uncovered (111) face of iridium, C atom (bonded to 3 H and N; one of 4 alike) of intact adsorbed Zr(NEtMe)4, surface concentration Γ = 0.63 nm⁻² by r2SCAN+rVV10 → smallest bond length d(C–H) 1.09 Å, length of the longest carbon–hydrogen bond 1.10 Å, length of the C–N bond 1.47 Å, height relative to the topmost heavy atom of the surface before adsorption 2.9 Å
the reaction SiH3CH3* → SiH2CH3* + H* on Ru/Si-terminated CsCl-type RuSi(110) precovered with 2.1 tmm per nm², 0.97 nm² cell, tmm: trimethylenemethane by RPBE//rev-vdW-DF2 (remark: not checked against measurements; it may split as it lands) → reaction energy relative to isolated adsorbed species, without coadsorbate interactions -0.11 eV